Computed values

| Compound | Space group | Case | Functional | Remark | Result |
|---|---|---|---|---|---|
| methylated amorphous SiO2 (a model of SiOCH), with 2.8 Si-CH3 and 1.4 OH per nm² | - | reaction C3H9Si* + H2 → C3H10Si + H* at a full inhibitor layer of (diethylamino)trimethylsilane (bound by SiMe3(NEt2) + H* → SiC3H9* + C4H11N; 0.7 per nm²), 1.45 nm² cell, gas at 10 Pa | transition-state theory on r2SCAN+rVV10 | this method missed its lab check on layers' densities and losses; one patch of a glass that a learned potential made; the slab may have a lower form | log10 k in s⁻¹ for the product desorption step at 250 °C 12.4; log10 γ (γ = reaction probability per collision) at 250 °C -27.4 |
| 2H-WS2 | P6_3/mmc | carbon–nitrogen defect pair (C_{S}–N_{S}), 2H polytype, at the measured lattice, charge -1, atom: W with 1 C at 2.03 Å, 1 N at 2.04 Å and 4 S at 2.38 to 2.39 Å, 2.0 Å from the defect | PBEsol ΔSCF on r2SCAN geometries | such values missed their lab check, which had only other elements | W 4f core-level shift relative to the perfect crystal -0.60 eV |
| monoclinic HfO2 | P21/c | interstitial H next to interstitial N, charge -1, spin 1/2, about C1 symmetry, nucleus: Hf with 7 O at 2.12 to 2.30 Å, 1 N at 2.21 Å and 1 H at 2.45 Å, 2.21 Å from the atom with the most spin | PBEsol on HSE06 geometries | this charge is never the stable one | N↑ − N↓ in the atom's Voronoi cell -0.007 electrons |
| prereaction complex for gas-phase formation of MoF4I and HF from MoF5 and HI by protonolysis | - | S = 1/2 | ωB97M-V//ωB97X-D3(BJ) | not checked against measurements | ΔH_298 with respect to the isolated reactants -22.1 kJ/mol |
| bixbyite In2O3 | Ia-3 | fluorine interstitial defect (F_{i}), ground-state structure at each charge state q | HSEsol | not checked against measurements | relaxation volume of the defect with charge 0 7.7 Å³ |
| amorphous InGaZnO4 (cooled at 270 K/ps) | - | O atom (neighbours Ga at 1.98 Å (which has 5 O), In at 2.07 Å (4 O), In at 2.08 Å (5 O); 3.18 Å from the defect) at an O vacancy (charge +2; the missing O was bonded to 2 In, 1 Ga and 1 Zn; nearest metals In at 2.3 Å, Zn at 2.5 Å, In at 3.0 Å, Ga at 3.3 Å and Ga at 3.4 Å) | DFT (r2SCAN) | not checked against measurements; a learned potential made the glass; includes a lasting rearrangement of the glass; without the cell's charged background, about 0.2 eV higher per unit of positive charge; with the core hole its sign may differ | initial-state chemical shift of the O 1s binding energy from its mean in the defect-free film 0.06 eV; initial-state oxygen 1s core-electron binding energy minus that of the same atom without the defect -0.41 eV |
| aqueous cleavage of the Ge-S bond of Ge(OH)3-SGeH3 (a cluster model of sulfur-passivated germanium) by H2O2 (keeping its O-O bond) | - | 3 additional explicit H₂O, etchant at 1 mol L⁻¹, associative reaction path | ωB97M-V/SMD//B3LYP-D4 | this method missed its lab check | Gibbs free energy of association of the separated reactants into the reactant complex at 25 °C 18.2 kJ/mol; free energy of activation from the separated reactants to the first transition state at 25 °C (Ge–O bond formation with 2 hydrogen transfers) 72.9 kJ/mol; ΔG of the first intermediate (adduct) vs. separated reactants at 25 °C 63.3 kJ/mol; relative free energy of the second transition structure (H transfer) at 25 °C, with the sum of the isolated reactants set to zero 105.2 kJ/mol; second-intermediate free energy referenced to the free reactants (adduct, 25 °C) 80.9 kJ/mol; TS3 free energy vs. free reactants (Ge-S bond rupture, 25 °C) 84.0 kJ/mol |
| gaseous SnH(NH2) | - | name: amidohydridotin | r2SCAN-D4//ωB97X-D3(BJ) | not checked against measurements | IP_vert 8.65 eV; AIE 8.40 eV; vertical EA 0.40 eV; EA (adiabatic) 0.63 eV; E(neutral) − E(anion) at the anion's equilibrium geometry 0.79 eV |
| gas-phase dissociative electron attachment e⁻ + Ta(NtBu)Br → Ta(NtBu)⁻ + Br | - | - | r2SCAN-D4//ωB97X-D3(BJ) | not checked against measurements; a ground state's spin is unsure | thermochemical onset at 0 K 3.57 eV |
| reaction Ni(CO)4(g) + SiH3CH3(g) → NiSi(s) + 4 CO(g) + H2(g) + CH4(g) | - | - | CCSD(T) with measured sublimation enthalpies and rev-vdW-DF2's formation energy of the solid | - | reaction enthalpy ΔH at T = 298 K 0.36 eV |
| wurtzite GaN alloyed with Ca and Zr at 16.7% and 16.7% of the cation sites, respectively | - | stress-free, Ga32Ca8Zr8N48 SQS supercell, one configuration | DFT (PBEsol) | not checked against measurements | vL along c at constant D 6.45 km/s |
| gaseous PI2 | - | name: phosphorus diiodide | ωB97M-V//ωB97X-D3(BJ) | not checked against measurements | IP_vert 8.18 eV; AIE 8.12 eV; vertical EA 1.94 eV; EA (adiabatic) 2.12 eV; E(neutral) − E(anion) at the anion's equilibrium geometry 2.15 eV |